{"formula": "Sc9Bi5O5", "sg": "P-1", "case": "(001) surface", "xc": "r2SCAN", "adsorption energy of intact H2 (r²SCAN) [eV]": -0.16}